DFT results

At the rev-vdW-DF2 level, the surface reaction HCOOH_ads → CHOH_ads + O_ads on Rh(111) with 3.0 × 10¹⁴ cm⁻² of preadsorbed PF3 (surface cell area 1.01 nm²) (remark: not checked against measurements; an adsorbed state may be short-lived) shows a surface reaction energy ΔE, each adsorbate in its own cell of 0.25 eV. According to rev-vdW-DF2, IrF6* + B* → IrF5* + BF* on Ir(100) (remark: this method puts whole depositions too far uphill) has a surface reaction energy ΔE, each adsorbate in its own cell of -2.65 eV.